Crystal	Space group	Functional	Remark	Energy of mixing from GaBiS2 and GaSbS2 in the R-3m structure [meV/atom]
BiGa<sub>4</sub>S<sub>8</sub>Sb<sub>3</sub>	R-3m	HSE06	doubtful: it includes the strain energy of another functional's geometry	2.558